Relaxed structures from a DFT study of Cl at the Σ17 (530)[001] symmetric tilt grain boundary in bcc W

They can include metastable forms and reference structures, such as a clean host or a free molecule. Learned potentials proposed many of the starting structures, and made any amorphous part.

A periodic cell (1 Cl and 143 W atoms), relaxed in r2SCAN with the first 24 atoms held:
144
Lattice="9.507 0 0 4.7535 9.2391 0 0 0 26.6667" pbc="T T T"
W 2.265 0.269 0.547
W 5.434 0.269 0.547
W 8.603 0.269 0.547
W 3.806 2.503 0.747
W 6.975 2.503 0.747
W 10.144 2.503 0.747
W 4.998 4.759 1.617
W 8.167 4.759 1.617
W 11.336 4.759 1.617
W 6.641 6.931 1.965
W 9.81 6.931 1.965
W 12.979 6.931 1.965
W 2.679 2.311 24.702
W 5.848 2.311 24.702
W 9.017 2.311 24.702
W 1.037 0.139 25.05
W 4.206 0.139 25.05
W 7.375 0.139 25.05
W 4.599 7.122 25.92
W 7.768 7.122 25.92
W 10.937 7.122 25.92
W 3.057 4.889 26.119
W 6.226 4.889 26.119
W 9.395 4.889 26.119
W 5.224 9.079 2.653
W 8.394 9.078 2.652
W 11.563 9.078 2.652
W 2.034 2.039 3.102
W 5.203 2.04 3.103
W 8.373 2.039 3.102
W 3.54 4.178 3.696
W 6.711 4.176 3.695
W 9.879 4.178 3.698
W 5.133 6.374 4.221
W 8.301 6.374 4.225
W 11.47 6.374 4.225
W 6.75 8.534 4.778
W 9.917 8.531 4.776
W 13.087 8.533 4.776
W 3.58 1.47 5.3
W 6.75 1.47 5.303
W 9.919 1.469 5.307
W 1.979 3.63 5.864
W 5.151 3.635 5.864
W 8.322 3.634 5.867
W 3.567 5.808 6.383
W 6.742 5.807 6.379
W 9.908 5.805 6.391
W 5.169 7.968 6.95
W 8.333 7.97 6.954
W 11.501 7.972 6.955
W 1.995 0.91 7.475
W 5.165 0.906 7.471
W 8.333 0.911 7.475
W 3.564 3.067 8.015
W 6.741 3.07 8.028
W 9.905 3.072 8.044
W 5.142 5.249 8.562
W 8.327 5.243 8.58
W 11.475 5.234 8.573
W 6.771 7.393 9.12
W 9.94 7.391 9.122
W 13.107 7.415 9.104
W 0.445 0.357 9.628
W 3.609 0.365 9.623
W 6.78 0.384 9.628
W 5.107 2.495 10.232
W 1.946 2.486 10.28
W 8.287 2.512 10.261
W 3.533 4.674 10.633
W 6.654 4.695 10.649
W 9.853 4.618 10.765
W 11.592 6.933 11.279
W 8.417 6.837 11.383
W 5.261 6.858 11.416
W 6.916 9.025 11.705
W 10.058 9.033 11.698
W 13.26 9.07 11.699
W 3.234 2.055 12.637
W 6.417 2.034 12.664
W 9.567 2.07 12.828
W 4.859 4.29 12.759
W 7.857 4.29 12.809
Cl 11.124 5.11 12.764
W 5.718 8.968 13.879
W 8.873 8.987 13.897
W 12.08 8.953 13.896
W 4.238 6.75 14.2
W 7.376 6.773 14.15
W 10.559 6.837 14.293
W 2.817 4.49 14.798
W 6.028 4.559 14.938
W 9.143 4.544 14.961
W 1.214 2.362 15.291
W 4.381 2.387 15.295
W 7.561 2.365 15.321
W 2.694 0.214 15.975
W 5.868 0.241 15.972
W 9.037 0.226 15.973
W 5.878 7.242 16.451
W 12.217 7.241 16.453
W 9.048 7.264 16.473
W 4.331 5.086 16.992
W 7.518 5.092 17.026
W 10.696 5.078 17.005
W 2.763 2.905 17.531
W 5.927 2.903 17.55
W 9.1 2.899 17.562
W 1.157 0.734 18.108
W 4.326 0.735 18.106
W 7.494 0.732 18.109
W 4.329 7.789 18.632
W 7.493 7.787 18.641
W 10.668 7.791 18.633
W 5.92 5.618 19.194
W 9.098 5.618 19.191
W 12.262 5.615 19.182
W 4.343 3.439 19.707
W 7.513 3.439 19.711
W 10.686 3.436 19.711
W 2.748 1.265 20.278
W 5.916 1.264 20.282
W 9.086 1.264 20.285
W 5.918 8.321 20.805
W 9.089 8.321 20.808
W 12.259 8.319 20.807
W 4.351 6.149 21.358
W 7.52 6.148 21.364
W 10.69 6.15 21.36
W 2.77 3.968 21.886
W 5.937 3.967 21.888
W 9.108 3.969 21.888
W 1.157 1.801 22.446
W 4.325 1.802 22.445
W 7.494 1.802 22.444
W 7.491 8.838 22.966
W 10.66 8.837 22.968
W 13.828 8.836 22.966
W 5.989 6.689 23.564
W 9.158 6.688 23.568
W 12.326 6.687 23.566
W 4.43 4.484 24.01
W 7.599 4.482 24.012
W 10.768 4.484 24.011

A periodic cell (1 Cl and 144 W atoms), relaxed in r2SCAN with the first 24 atoms held:
145
Lattice="9.507 0 0 4.7535 9.2391 0 0 0 26.6667" pbc="T T T"
W 2.265 0.269 0.547
W 5.434 0.269 0.547
W 8.603 0.269 0.547
W 3.806 2.503 0.747
W 6.975 2.503 0.747
W 10.144 2.503 0.747
W 4.998 4.759 1.617
W 8.167 4.759 1.617
W 11.336 4.759 1.617
W 6.641 6.931 1.965
W 9.81 6.931 1.965
W 12.979 6.931 1.965
W 2.679 2.311 24.702
W 5.848 2.311 24.702
W 9.017 2.311 24.702
W 1.037 0.139 25.05
W 4.206 0.139 25.05
W 7.375 0.139 25.05
W 4.599 7.122 25.92
W 7.768 7.122 25.92
W 10.937 7.122 25.92
W 3.057 4.889 26.119
W 6.226 4.889 26.119
W 9.395 4.889 26.119
W 5.23 9.079 2.642
W 8.398 9.079 2.642
W 11.569 9.078 2.641
W 2.041 2.041 3.087
W 5.211 2.041 3.086
W 8.38 2.042 3.087
W 3.544 4.18 3.683
W 6.713 4.18 3.683
W 9.882 4.18 3.682
W 5.141 6.381 4.207
W 8.309 6.379 4.207
W 11.479 6.38 4.208
W 6.758 8.537 4.756
W 9.929 8.539 4.757
W 13.097 8.541 4.762
W 3.593 1.475 5.279
W 6.763 1.474 5.276
W 9.929 1.474 5.279
W 1.991 3.638 5.835
W 5.169 3.642 5.831
W 8.333 3.639 5.844
W 3.579 5.817 6.355
W 6.749 5.819 6.356
W 9.917 5.819 6.355
W 5.182 7.981 6.928
W 8.35 7.978 6.923
W 11.521 7.983 6.928
W 2.016 0.909 7.432
W 5.189 0.918 7.436
W 8.355 0.919 7.459
W 3.582 3.082 7.979
W 6.769 3.082 7.99
W 9.915 3.082 7.991
W 5.17 5.265 8.516
W 8.335 5.267 8.537
W 11.499 5.272 8.516
W 6.794 7.417 9.086
W 9.959 7.417 9.081
W 13.131 7.413 9.09
W 0.477 0.377 9.599
W 3.651 0.368 9.576
W 6.812 0.363 9.607
W 1.984 2.542 10.095
W 5.202 2.528 10.13
W 8.319 2.497 10.323
W 3.507 4.716 10.605
W 6.666 4.715 10.639
W 9.847 4.713 10.633
W 5.271 6.889 11.338
W 11.604 6.833 11.376
W 8.443 6.899 11.36
W 6.979 9.019 11.687
W 10.115 9 11.697
W 13.261 9.053 11.669
W 3.714 2.083 12.196
W 6.282 2.076 12.831
W 11.131 4.259 12.771
W 4.798 4.441 12.773
W 8.005 4.464 12.779
Cl 1.634 1.828 13.142
W 8.826 2.013 13.312
W 5.62 8.876 13.896
W 11.996 8.922 13.87
W 8.846 8.98 13.897
W 10.46 6.719 14.112
W 4.118 6.773 14.148
W 7.306 6.77 14.197
W 6.007 4.547 14.973
W 9.168 4.541 15
W 2.852 4.556 14.969
W 4.369 2.35 15.326
W 7.483 2.373 15.471
W 10.705 2.362 15.467
W 2.682 0.181 16.017
W 5.832 0.184 15.983
W 8.984 0.193 16.008
W 5.849 7.235 16.483
W 9.024 7.231 16.468
W 12.188 7.235 16.476
W 4.328 5.09 17.057
W 7.493 5.086 17.077
W 10.672 5.083 17.066
W 2.748 2.882 17.591
W 5.887 2.884 17.602
W 9.077 2.886 17.625
W 1.132 0.711 18.145
W 4.306 0.713 18.135
W 7.467 0.713 18.149
W 4.31 7.779 18.665
W 7.482 7.778 18.665
W 10.65 7.775 18.658
W 5.91 5.611 19.223
W 9.08 5.608 19.223
W 12.25 5.608 19.223
W 4.331 3.427 19.747
W 7.496 3.428 19.756
W 10.674 3.426 19.75
W 5.905 1.249 20.31
W 2.738 1.252 20.308
W 9.074 1.25 20.311
W 5.908 8.309 20.829
W 9.078 8.31 20.828
W 12.246 8.309 20.83
W 4.34 6.142 21.388
W 7.51 6.142 21.386
W 10.679 6.142 21.385
W 2.763 3.961 21.911
W 5.931 3.961 21.909
W 9.1 3.961 21.909
W 1.149 1.793 22.464
W 4.315 1.794 22.466
W 7.485 1.794 22.464
W 7.483 8.829 22.98
W 10.652 8.829 22.981
W 13.822 8.829 22.981
W 5.984 6.683 23.58
W 9.154 6.683 23.58
W 12.323 6.684 23.581
W 4.427 4.477 24.025
W 7.597 4.477 24.024
W 10.766 4.477 24.023

A periodic cell (1 Cl and 144 W atoms), relaxed in r2SCAN with the first 24 atoms held:
145
Lattice="9.507 0 0 4.7535 9.2391 0 0 0 26.6667" pbc="T T T"
W 2.265 0.269 0.547
W 5.434 0.269 0.547
W 8.603 0.269 0.547
W 3.806 2.503 0.747
W 6.975 2.503 0.747
W 10.144 2.503 0.747
W 4.998 4.759 1.617
W 8.167 4.759 1.617
W 11.336 4.759 1.617
W 6.641 6.931 1.965
W 9.81 6.931 1.965
W 12.979 6.931 1.965
W 2.679 2.311 24.702
W 5.848 2.311 24.702
W 9.017 2.311 24.702
W 1.037 0.139 25.05
W 4.206 0.139 25.05
W 7.375 0.139 25.05
W 4.599 7.122 25.92
W 7.768 7.122 25.92
W 10.937 7.122 25.92
W 3.057 4.889 26.119
W 6.226 4.889 26.119
W 9.395 4.889 26.119
W 5.228 9.076 2.642
W 8.397 9.075 2.641
W 11.568 9.076 2.64
W 2.039 2.037 3.084
W 5.21 2.037 3.086
W 8.38 2.039 3.084
W 3.543 4.175 3.682
W 6.713 4.176 3.682
W 9.882 4.176 3.68
W 5.138 6.376 4.206
W 8.307 6.374 4.205
W 11.476 6.376 4.207
W 6.756 8.532 4.758
W 9.926 8.532 4.756
W 13.094 8.534 4.76
W 3.588 1.466 5.277
W 6.757 1.467 5.278
W 9.923 1.468 5.28
W 1.987 3.631 5.834
W 5.163 3.634 5.829
W 8.328 3.631 5.84
W 3.575 5.809 6.355
W 6.745 5.81 6.355
W 9.913 5.809 6.356
W 5.176 7.971 6.925
W 8.348 7.971 6.922
W 11.515 7.971 6.931
W 2.014 0.905 7.437
W 5.187 0.907 7.433
W 8.347 0.907 7.451
W 3.582 3.072 7.967
W 6.769 3.071 7.991
W 9.912 3.067 7.996
W 5.164 5.256 8.516
W 8.33 5.259 8.527
W 11.495 5.251 8.521
W 6.792 7.403 9.08
W 9.961 7.407 9.085
W 13.122 7.398 9.092
W 0.447 0.342 9.576
W 3.652 0.355 9.575
W 6.802 0.355 9.618
W 1.958 2.513 10.131
W 5.163 2.524 10.128
W 8.302 2.496 10.259
W 3.504 4.693 10.604
W 6.668 4.702 10.632
W 9.824 4.716 10.623
W 5.282 6.878 11.342
W 11.627 6.825 11.404
W 8.456 6.871 11.363
W 7.004 8.969 11.685
W 10.117 8.987 11.713
W 13.269 9.039 11.683
W 3.83 2.076 12.295
Cl 1.515 1.9 12.432
W 6.437 2.073 12.643
W 11.094 4.288 12.794
W 7.992 4.425 12.787
W 4.783 4.473 12.778
W 8.941 1.996 13.417
W 5.646 8.912 13.89
W 11.994 8.933 13.884
W 8.838 9 13.909
W 10.501 6.733 14.162
W 4.151 6.803 14.164
W 7.332 6.78 14.2
W 2.845 4.548 14.964
W 6.016 4.562 14.968
W 9.178 4.566 15
W 4.367 2.349 15.266
W 7.454 2.382 15.468
W 10.694 2.395 15.5
W 2.655 0.213 15.999
W 5.827 0.194 15.997
W 8.991 0.208 16.009
W 5.852 7.249 16.481
W 9.02 7.248 16.473
W 12.195 7.248 16.484
W 4.33 5.097 17.051
W 7.495 5.097 17.076
W 10.677 5.106 17.074
W 2.752 2.897 17.599
W 5.893 2.896 17.604
W 9.084 2.899 17.611
W 4.303 0.726 18.13
W 7.47 0.725 18.147
W 1.132 0.718 18.151
W 4.311 7.787 18.665
W 7.48 7.789 18.663
W 10.649 7.788 18.664
W 5.911 5.62 19.224
W 9.081 5.617 19.225
W 12.252 5.619 19.226
W 4.33 3.436 19.744
W 7.495 3.437 19.756
W 10.673 3.436 19.751
W 2.738 1.259 20.31
W 5.905 1.258 20.313
W 9.073 1.261 20.31
W 5.909 8.316 20.832
W 9.078 8.319 20.827
W 12.247 8.318 20.831
W 4.342 6.147 21.387
W 7.511 6.149 21.386
W 10.68 6.148 21.386
W 2.765 3.968 21.911
W 5.933 3.967 21.909
W 9.102 3.967 21.91
W 1.149 1.799 22.463
W 4.317 1.8 22.465
W 7.486 1.798 22.465
W 7.483 8.833 22.98
W 10.652 8.832 22.98
W 13.822 8.833 22.98
W 5.985 6.686 23.581
W 9.154 6.687 23.58
W 12.324 6.687 23.582
W 4.428 4.479 24.026
W 7.598 4.481 24.022
W 10.766 4.48 24.023

A periodic cell (1 Cl and 143 W atoms), relaxed in r2SCAN with the first 24 atoms held:
144
Lattice="9.507 0 0 4.7535 9.2391 0 0 0 26.6667" pbc="T T T"
W 2.265 0.269 0.547
W 5.434 0.269 0.547
W 8.603 0.269 0.547
W 3.806 2.503 0.747
W 6.975 2.503 0.747
W 10.144 2.503 0.747
W 4.998 4.759 1.617
W 8.167 4.759 1.617
W 11.336 4.759 1.617
W 6.641 6.931 1.965
W 9.81 6.931 1.965
W 12.979 6.931 1.965
W 2.679 2.311 24.702
W 5.848 2.311 24.702
W 9.017 2.311 24.702
W 1.037 0.139 25.05
W 4.206 0.139 25.05
W 7.375 0.139 25.05
W 4.599 7.122 25.92
W 7.768 7.122 25.92
W 10.937 7.122 25.92
W 3.057 4.889 26.119
W 6.226 4.889 26.119
W 9.395 4.889 26.119
W 5.228 9.094 2.648
W 8.397 9.094 2.65
W 11.567 9.095 2.651
W 2.039 2.058 3.095
W 5.206 2.058 3.096
W 8.376 2.058 3.095
W 3.541 4.204 3.694
W 6.708 4.203 3.693
W 9.879 4.204 3.693
W 5.135 6.406 4.216
W 8.304 6.404 4.215
W 11.474 6.405 4.215
W 6.754 8.568 4.766
W 9.923 8.57 4.769
W 13.091 8.568 4.768
W 3.586 1.512 5.294
W 6.752 1.512 5.296
W 9.92 1.508 5.291
W 5.157 3.68 5.848
W 1.984 3.679 5.851
W 8.323 3.679 5.855
W 3.572 5.86 6.374
W 6.738 5.86 6.372
W 9.909 5.863 6.373
W 5.17 8.027 6.942
W 8.341 8.026 6.94
W 11.509 8.03 6.943
W 2.006 0.959 7.446
W 5.176 0.967 7.462
W 8.341 0.966 7.457
W 3.573 3.138 8.018
W 6.748 3.142 8.022
W 9.908 3.139 8.008
W 5.156 5.32 8.549
W 8.323 5.327 8.548
W 11.497 5.336 8.544
W 6.776 7.481 9.101
W 9.945 7.489 9.115
W 13.113 7.489 9.107
W 0.45 0.443 9.604
W 3.618 0.428 9.611
W 6.785 0.438 9.632
W 1.978 2.608 10.136
W 5.143 2.59 10.192
W 8.31 2.581 10.228
W 9.846 4.785 10.638
W 3.51 4.809 10.671
W 6.683 4.806 10.679
W 5.227 6.95 11.34
W 8.418 6.95 11.39
W 11.603 6.969 11.387
W 6.933 9.078 11.707
W 10.065 9.124 11.742
W 13.244 9.164 11.715
W 3.547 2.122 12.36
W 6.622 2.117 12.479
W 4.907 4.338 12.76
W 8.073 4.328 12.766
W 11.181 4.351 12.754
Cl 1.089 1.86 12.988
W 5.594 8.809 13.907
W 8.776 8.945 13.905
W 11.954 8.965 13.872
W 4.104 6.688 14.089
W 7.284 6.712 14.109
W 10.476 6.711 14.078
W 2.891 4.429 14.943
W 6.069 4.46 14.961
W 9.214 4.496 14.995
W 4.415 2.262 15.273
W 7.569 2.287 15.306
W 1.189 2.283 15.431
W 2.66 0.12 16.014
W 5.834 0.116 15.998
W 8.982 0.115 16.005
W 12.195 7.159 16.444
W 5.858 7.151 16.454
W 9.027 7.171 16.451
W 4.353 5.013 17.025
W 7.519 5.023 17.048
W 10.698 5.029 17.052
W 2.763 2.817 17.563
W 5.927 2.82 17.56
W 9.099 2.821 17.579
W 1.143 0.654 18.135
W 4.317 0.66 18.118
W 7.482 0.659 18.123
W 4.322 7.718 18.646
W 7.491 7.721 18.652
W 10.66 7.722 18.651
W 5.921 5.556 19.204
W 9.093 5.557 19.206
W 12.264 5.555 19.202
W 4.344 3.38 19.722
W 7.508 3.381 19.726
W 10.681 3.379 19.727
W 2.747 1.212 20.295
W 5.915 1.211 20.296
W 9.082 1.211 20.297
W 5.917 8.27 20.819
W 9.087 8.273 20.814
W 12.255 8.271 20.816
W 4.348 6.107 21.371
W 7.517 6.108 21.374
W 10.687 6.107 21.373
W 2.77 3.932 21.897
W 5.938 3.931 21.897
W 9.106 3.931 21.898
W 1.156 1.77 22.451
W 4.326 1.77 22.45
W 7.494 1.77 22.451
W 7.489 8.81 22.975
W 10.658 8.809 22.976
W 13.827 8.808 22.976
W 5.987 6.667 23.573
W 9.156 6.668 23.572
W 12.325 6.668 23.572
W 4.427 4.465 24.017
W 7.596 4.466 24.017
W 10.766 4.465 24.016

A periodic cell (1 Cl and 143 W atoms), relaxed in r2SCAN with the first 24 atoms held:
144
Lattice="9.507 0 0 4.7535 9.2391 0 0 0 26.6667" pbc="T T T"
W 2.265 0.269 0.547
W 5.434 0.269 0.547
W 8.603 0.269 0.547
W 3.806 2.503 0.747
W 6.975 2.503 0.747
W 10.144 2.503 0.747
W 4.998 4.759 1.617
W 8.167 4.759 1.617
W 11.336 4.759 1.617
W 6.641 6.931 1.965
W 9.81 6.931 1.965
W 12.979 6.931 1.965
W 2.679 2.311 24.702
W 5.848 2.311 24.702
W 9.017 2.311 24.702
W 1.037 0.139 25.05
W 4.206 0.139 25.05
W 7.375 0.139 25.05
W 4.599 7.122 25.92
W 7.768 7.122 25.92
W 10.937 7.122 25.92
W 3.057 4.889 26.119
W 6.226 4.889 26.119
W 9.395 4.889 26.119
W 5.214 9.075 2.65
W 8.383 9.075 2.65
W 11.552 9.076 2.65
W 2.016 2.036 3.097
W 5.187 2.035 3.096
W 8.355 2.036 3.098
W 3.521 4.175 3.689
W 6.691 4.172 3.686
W 9.861 4.173 3.689
W 5.105 6.375 4.215
W 8.28 6.371 4.213
W 11.446 6.374 4.215
W 6.724 8.531 4.772
W 9.892 8.529 4.775
W 13.058 8.53 4.77
W 3.552 1.468 5.296
W 6.722 1.466 5.296
W 9.888 1.464 5.298
W 5.116 3.622 5.848
W 1.947 3.629 5.853
W 8.287 3.625 5.853
W 3.527 5.8 6.37
W 6.699 5.795 6.352
W 9.87 5.803 6.366
W 5.125 7.968 6.946
W 8.296 7.971 6.939
W 11.458 7.97 6.954
W 1.95 0.918 7.465
W 5.124 0.906 7.47
W 8.291 0.902 7.47
W 3.511 3.067 8.023
W 6.685 3.056 8.013
W 9.853 3.068 8.019
W 5.088 5.235 8.525
W 8.256 5.254 8.523
W 11.425 5.245 8.555
W 6.696 7.403 9.048
W 9.874 7.382 9.132
W 13.049 7.393 9.1
W 3.581 0.35 9.597
W 0.408 0.373 9.621
W 6.742 0.368 9.639
W 5.042 2.495 10.244
W 8.234 2.494 10.237
W 1.86 2.514 10.272
W 6.553 4.625 10.624
W 9.744 4.711 10.644
W 3.421 4.681 10.664
W 5.153 6.853 11.278
W 11.568 6.852 11.385
W 6.943 8.996 11.661
W 10.048 9.013 11.682
W 13.232 9.035 11.686
Cl 7.695 6.472 11.926
W 6.365 2.022 12.688
W 3.196 2.053 12.674
W 9.522 2.061 12.816
W 7.91 4.17 12.817
W 4.746 4.309 12.799
W 11.077 4.369 12.777
W 5.79 8.946 13.867
W 8.952 9.013 13.925
W 12.109 8.957 13.894
W 4.272 6.76 14.175
W 10.633 6.777 14.232
W 7.508 6.76 14.381
W 2.911 4.556 14.92
W 6.079 4.561 14.93
W 9.266 4.569 14.923
W 1.288 2.375 15.312
W 4.455 2.378 15.316
W 7.621 2.364 15.319
W 2.747 0.237 15.993
W 5.926 0.234 15.979
W 9.097 0.225 15.951
W 5.934 7.252 16.475
W 9.108 7.26 16.497
W 12.281 7.256 16.472
W 4.4 5.091 17.034
W 10.74 5.09 17.035
W 7.571 5.082 17.052
W 2.811 2.906 17.562
W 5.981 2.906 17.56
W 9.149 2.905 17.551
W 1.201 0.736 18.113
W 4.375 0.738 18.117
W 7.547 0.737 18.11
W 4.372 7.795 18.645
W 10.716 7.797 18.648
W 7.543 7.793 18.652
W 5.966 5.621 19.206
W 9.138 5.62 19.208
W 12.306 5.618 19.208
W 4.382 3.438 19.72
W 7.552 3.436 19.725
W 10.721 3.438 19.722
W 2.782 1.266 20.29
W 5.954 1.267 20.289
W 9.121 1.268 20.287
W 5.949 8.324 20.815
W 9.121 8.324 20.816
W 12.289 8.324 20.812
W 4.379 6.151 21.372
W 7.548 6.151 21.372
W 10.718 6.151 21.373
W 2.794 3.969 21.897
W 5.963 3.969 21.897
W 9.132 3.969 21.898
W 1.176 1.803 22.451
W 4.346 1.803 22.452
W 7.513 1.802 22.452
W 7.505 8.838 22.97
W 10.675 8.838 22.97
W 13.844 8.838 22.969
W 6.005 6.69 23.572
W 9.174 6.69 23.572
W 12.344 6.69 23.57
W 4.442 4.484 24.017
W 7.61 4.485 24.016
W 10.78 4.484 24.017

A periodic cell (1 Cl and 143 W atoms), relaxed in r2SCAN with the first 24 atoms held:
144
Lattice="9.507 0 0 4.7535 9.2391 0 0 0 26.6667" pbc="T T T"
W 2.265 0.269 0.547
W 5.434 0.269 0.547
W 8.603 0.269 0.547
W 3.806 2.503 0.747
W 6.975 2.503 0.747
W 10.144 2.503 0.747
W 4.998 4.759 1.617
W 8.167 4.759 1.617
W 11.336 4.759 1.617
W 6.641 6.931 1.965
W 9.81 6.931 1.965
W 12.979 6.931 1.965
W 2.679 2.311 24.702
W 5.848 2.311 24.702
W 9.017 2.311 24.702
W 1.037 0.139 25.05
W 4.206 0.139 25.05
W 7.375 0.139 25.05
W 4.599 7.122 25.92
W 7.768 7.122 25.92
W 10.937 7.122 25.92
W 3.057 4.889 26.119
W 6.226 4.889 26.119
W 9.395 4.889 26.119
W 5.204 9.06 2.654
W 8.375 9.062 2.654
W 11.543 9.064 2.656
W 2.007 2.019 3.101
W 5.177 2.018 3.105
W 8.348 2.017 3.104
W 3.513 4.151 3.693
W 6.683 4.15 3.691
W 9.853 4.152 3.692
W 5.094 6.346 4.223
W 8.264 6.347 4.222
W 11.435 6.345 4.227
W 6.699 8.499 4.78
W 9.875 8.497 4.782
W 13.04 8.497 4.789
W 3.532 1.427 5.304
W 6.699 1.427 5.312
W 9.864 1.428 5.3
W 1.926 3.584 5.863
W 5.098 3.585 5.862
W 8.265 3.58 5.859
W 3.506 5.759 6.385
W 6.671 5.752 6.373
W 9.847 5.76 6.38
W 8.27 7.909 6.947
W 5.09 7.912 6.96
W 11.44 7.918 6.971
W 1.924 0.851 7.471
W 5.1 0.853 7.489
W 8.25 0.851 7.5
W 3.492 3.009 8.011
W 6.655 2.99 8.039
W 9.823 3.001 8.024
W 8.226 5.171 8.539
W 5.062 5.182 8.559
W 11.393 5.195 8.563
W 6.685 7.312 9.099
W 9.842 7.331 9.093
W 13.015 7.329 9.181
W 0.366 0.288 9.591
W 3.514 0.304 9.569
W 6.643 0.3 9.713
W 1.831 2.429 10.255
W 4.983 2.4 10.298
W 8.155 2.4 10.309
W 3.395 4.561 10.617
W 6.546 4.554 10.641
W 9.685 4.588 10.644
W 8.273 6.803 11.315
W 5.374 6.739 11.506
Cl 10.376 8.034 11.503
W 6.852 9.064 11.629
W 13.348 9.014 11.705
W 12.145 6.54 12.18
W 10.976 4.242 12.794
W 4.68 4.283 12.774
W 7.864 4.381 12.789
W 6.237 2.019 12.942
W 3.083 2.055 12.861
W 9.399 2.057 13.013
W 9.148 9.007 13.594
W 5.864 9.033 13.887
W 12.276 9.068 13.942
W 7.559 6.878 14.161
W 4.384 6.853 14.286
W 10.703 6.842 14.38
W 2.911 4.658 14.88
W 6.087 4.674 14.886
W 9.25 4.658 14.92
W 1.314 2.456 15.342
W 4.471 2.458 15.29
W 7.637 2.483 15.322
W 2.856 0.306 15.856
W 5.957 0.318 15.922
W 9.16 0.315 15.968
W 6.002 7.343 16.47
W 12.325 7.338 16.489
W 9.149 7.355 16.456
W 4.431 5.164 17.019
W 7.594 5.169 17.02
W 10.767 5.156 17.041
W 2.844 2.975 17.531
W 6.005 2.98 17.532
W 9.176 2.978 17.548
W 1.252 0.808 18.091
W 4.407 0.807 18.076
W 7.571 0.807 18.095
W 4.414 7.865 18.637
W 7.576 7.868 18.621
W 10.738 7.864 18.637
W 5.995 5.677 19.193
W 9.163 5.68 19.192
W 12.337 5.679 19.194
W 4.408 3.493 19.711
W 7.575 3.494 19.713
W 10.748 3.491 19.717
W 2.81 1.318 20.268
W 5.974 1.318 20.271
W 9.147 1.317 20.275
W 5.975 8.371 20.8
W 9.141 8.372 20.802
W 12.31 8.371 20.804
W 4.399 6.193 21.362
W 7.569 6.194 21.363
W 10.737 6.193 21.364
W 2.811 4.005 21.888
W 5.98 4.005 21.889
W 9.148 4.006 21.889
W 1.188 1.832 22.446
W 4.358 1.832 22.445
W 7.527 1.832 22.446
W 7.516 8.867 22.959
W 10.684 8.867 22.958
W 13.854 8.865 22.96
W 6.016 6.711 23.564
W 9.185 6.71 23.564
W 12.354 6.711 23.564
W 4.452 4.503 24.012
W 7.62 4.503 24.011
W 10.789 4.503 24.011

A periodic cell (1 Cl and 143 W atoms), relaxed in r2SCAN with the first 24 atoms held:
144
Lattice="9.507 0 0 4.7535 9.2391 0 0 0 26.6667" pbc="T T T"
W 2.265 0.269 0.547
W 5.434 0.269 0.547
W 8.603 0.269 0.547
W 3.806 2.503 0.747
W 6.975 2.503 0.747
W 10.144 2.503 0.747
W 4.998 4.759 1.617
W 8.167 4.759 1.617
W 11.336 4.759 1.617
W 6.641 6.931 1.965
W 9.81 6.931 1.965
W 12.979 6.931 1.965
W 2.679 2.311 24.702
W 5.848 2.311 24.702
W 9.017 2.311 24.702
W 1.037 0.139 25.05
W 4.206 0.139 25.05
W 7.375 0.139 25.05
W 4.599 7.122 25.92
W 7.768 7.122 25.92
W 10.937 7.122 25.92
W 3.057 4.889 26.119
W 6.226 4.889 26.119
W 9.395 4.889 26.119
W 5.222 9.069 2.655
W 8.392 9.066 2.653
W 11.56 9.069 2.655
W 2.032 2.028 3.102
W 5.202 2.03 3.105
W 8.371 2.028 3.106
W 3.542 4.162 3.695
W 6.711 4.164 3.697
W 9.879 4.162 3.694
W 5.133 6.354 4.223
W 8.303 6.353 4.234
W 11.469 6.354 4.227
W 6.749 8.504 4.778
W 9.918 8.51 4.782
W 13.087 8.509 4.781
W 3.583 1.44 5.297
W 6.75 1.447 5.306
W 9.918 1.445 5.306
W 1.981 3.599 5.858
W 5.154 3.604 5.87
W 8.321 3.603 5.874
W 3.561 5.776 6.381
W 6.746 5.772 6.396
W 9.907 5.773 6.395
W 5.167 7.927 6.956
W 8.339 7.93 6.962
W 11.506 7.942 6.953
W 1.995 0.858 7.464
W 5.167 0.877 7.48
W 8.332 0.871 7.475
W 3.562 3.026 8.004
W 6.745 3.035 8.048
W 9.922 3.029 8.029
W 5.136 5.211 8.55
W 8.356 5.198 8.609
W 11.463 5.208 8.555
W 6.791 7.329 9.132
W 13.107 7.345 9.124
W 9.978 7.374 9.12
W 0.451 0.304 9.604
W 3.612 0.319 9.613
W 6.802 0.339 9.626
W 1.928 2.399 10.261
W 5.063 2.438 10.283
W 8.329 2.457 10.287
W 3.432 4.6 10.608
W 6.479 4.613 10.671
Cl 9.181 4.655 10.988
W 5.288 6.843 11.416
W 11.739 6.833 11.532
W 8.512 6.907 11.482
W 6.935 9.012 11.688
W 10.108 9.01 11.69
W 13.275 9.012 11.682
W 10.922 4.185 12.59
W 3.056 2.114 12.821
W 4.649 4.383 12.791
W 7.758 4.218 12.855
W 6.164 2.072 12.974
W 9.354 1.951 13.076
W 5.753 8.965 13.885
W 8.902 9.012 13.872
W 12.076 9.021 13.873
W 10.543 6.829 14.141
W 4.201 6.825 14.193
W 7.386 6.803 14.171
W 2.777 4.635 14.804
W 5.977 4.632 14.932
W 9.165 4.631 14.899
W 4.364 2.447 15.308
W 10.726 2.433 15.328
W 7.545 2.43 15.359
W 5.866 0.281 15.945
W 2.702 0.272 15.954
W 9.04 0.276 15.954
W 9.051 7.304 16.444
W 12.215 7.307 16.446
W 5.881 7.3 16.458
W 4.317 5.144 17.004
W 7.509 5.141 17.02
W 10.677 5.141 16.997
W 2.754 2.961 17.533
W 5.915 2.953 17.549
W 9.093 2.952 17.547
W 1.154 0.778 18.099
W 4.322 0.78 18.1
W 7.491 0.778 18.101
W 4.326 7.835 18.626
W 7.496 7.832 18.626
W 10.664 7.834 18.623
W 5.918 5.655 19.184
W 9.093 5.658 19.186
W 12.257 5.659 19.182
W 4.338 3.474 19.709
W 7.509 3.475 19.711
W 10.681 3.475 19.71
W 2.748 1.297 20.275
W 5.916 1.296 20.277
W 9.086 1.297 20.276
W 5.918 8.35 20.801
W 9.087 8.351 20.802
W 12.255 8.351 20.802
W 4.349 6.177 21.356
W 7.519 6.178 21.359
W 10.688 6.177 21.357
W 2.769 3.992 21.885
W 5.938 3.991 21.885
W 9.108 3.991 21.885
W 1.154 1.82 22.447
W 4.323 1.82 22.446
W 7.492 1.82 22.446
W 7.489 8.855 22.962
W 10.657 8.854 22.961
W 13.827 8.854 22.962
W 5.988 6.7 23.562
W 9.156 6.7 23.563
W 12.326 6.701 23.563
W 4.43 4.495 24.009
W 7.599 4.494 24.009
W 10.768 4.495 24.008
